Crystal, Space group, Case, Functional, Result, expt.
In4Al2Sb3As3, P-4m2, "+2.4% biaxial strain in the (001) plane, other dimensions held", HSE06, "theoretical direct gap Eg,dir 0.205 eV; optical transition energy (median) 3.597 eV", -
C3H6MoN2O6, P21/m, -, r2SCAN+rVV10, "theoretical direct gap Eg,dir 2.991 eV", -
PbGeSeO6, P312, on the lattice of PbGeTeO6, HSE06, "theoretical direct gap Eg,dir 3.238 eV", -
Ta2MoO8, #35, at 10 GPa, r2SCAN, "theoretical direct gap Eg,dir 2.017 eV", -
mercuric chloride (HgCl2), #62, +1.5% biaxial strain in the (100) plane, RS-DDH, "theoretical direct gap Eg,dir 5.481 eV", unstrained HgCl2 (Pnma): band gap = 4.4 eV
Cs2MgSnTe4, I-42m, -, PBEsol, "theoretical direct gap Eg,dir 1.347 eV", -
MgZn2Cl6, C2/m, -2.25% biaxial strain in the (001) plane, rVV10, "theoretical direct gap Eg,dir 4.042 eV", -
BiSF, #156, -, rev-vdW-DF2, "theoretical direct gap Eg,dir 1.550 eV", -
ZrFeCoGa, #216, -, SCAN, "theoretical direct gap Eg,dir 0.274 eV", -
C6H11AuCl2S3, #19, "+2% uniaxial strain along [001], other dimensions held", LDA, "theoretical direct gap Eg,dir 3.184 eV", -
Sr2ScAuO6, #225, -, GW (G0W0 from r2SCAN), "theoretical direct gap Eg,dir 3.560 eV", -
LaH2Br, #166, +2.25% shear strain between [11-20] and [0001], revM06, "theoretical direct gap Eg,dir 5.434 eV", -